crystal; space group; system; method; remark; result
scheelite-type yttrium orthoarsenate; -; (001) face, thickness t = 11.1 Å; PBEsol; -; electron affinity (EA) 3.73 eV
Al2Ga6Te3Se3S2; Pm; -; r2SCAN+D3(BJ); -; "ρ_calc 4.607 g cm⁻³; mean nearest-neighbour distance 2.453 Å; unit-cell parameter a 6.625 Å; b 3.838 Å; cell length c 16.39 Å; conventional-cell β 90.91 deg"
Pb3SSeTe; P3m1; Vac(Pb) (q = 0) (next to 3 S and 3 Se), supercell size: 24 atoms; PBE; -; "average outward displacement of the defect's nearest neighbors 0.168 Å; maximum displacement of a host atom from its unrelaxed position 0.292 Å"
LiNiOS; P3m1; (11-20) face, thickness t = 7.5 Å; r2SCAN+rVV10; -; theoretical bandgap 0.00 eV
Al5GaN6; P31m; (10-10) surface, 14.1 Å film; HSE06@PBE; -; theoretical bandgap 4.24 eV
NiTi; -; (010) surface slab, t ≈ 10 Å, outermost Ni atoms replaced with Pd; rev-vdW-DF2; -; electronic density of states near the Fermi level (within about 0.2 eV) 1.319 states/eV per atom
Zr4CoAu; I422; -; PBE; -; ΔEf -0.29 eV atom⁻¹
WMoO6; Amm2; two-dimensional structure, 2L; revPBE; -; theoretical bandgap 0.00 eV
Cd5BeS3Se3; P3m1; P(S) (site 1 of 3), 1 in every 12 substituted; PBEsol; -; substitution energy 2.16 eV
Li2CaAg3; P-3m1; -; WC; -; electronic density of states near the Fermi level (within about 0.4 eV) 0.375 states/eV per atom
Y3Sc4InN8; Pmmm; neutral Y vacancy (site 2 of 3), 32-atom cell, from the pure elements; r2SCAN+rVV10; doubtful; E_form 9.97 eV
SnGeSi; P3m1; (11-20) face, H-capped slab of thickness 6.2 Å; PBE; -; ionization potential (IP) 4.66 eV
Bi2Sb4Se2Te7; Cm; two-dimensional structure, 1 monolayer; PBE+D3(BJ); -; ΔEf -0.10 eV atom⁻¹
CaCl2 (calcium dichloride); Fm-3m; (110) face, thickness t = 7.0 Å; MACE-MPA-0 (machine-learned potential); -; surface formation energy 0.24 J/m²
rock-salt cadmium monoxide; -; (001) face, thickness t = 4.8 Å; PBE; -; "mean nearest-neighbour distance 2.369 Å; slab thickness d between the centres of the outermost atoms 2.394 Å; minimum nearest-neighbour distance 2.369 Å"
MgZnO2; P3m1; Vac(Mg) (q = 0) (site 3 of 3), supercell size: 36 atoms; r²SCAN; -; "net spin magnetic moment per cell 2 Bohr magnetons; maximum atom-resolved spin moment 0.327 Bohr magnetons"